[DFT-LDA] scandium niobium oxide ScNbO₄ (Cmmm, No. 65), +1.6% uniaxial deformation along [100]: hole effective mass (harmonic mean over directions) = 2.175 m_0, strain energy = 4.040 meV per atom, uniaxial stress (tension positive) = 6.970 GPa
[r²SCAN+D3(BJ)] SbOBr (P4/nmm, No. 129): hole effective mass (harmonic mean over directions) = 0.727 m_0
[vdW-DF-cx] Cd₂ZnSSe₂ (Cmc2₁, No. 36), -2.4% uniaxial deformation along [100]: hole effective mass (harmonic mean over directions) = 0.251 m_0
[r²SCAN+D3(BJ)] α-Bi₂SeO₅ (Aem2, No. 39), shear strain of +3.6% between the [001] and [100] directions (remark: doubtful): hole effective mass (harmonic mean over directions) = 2.125 m_0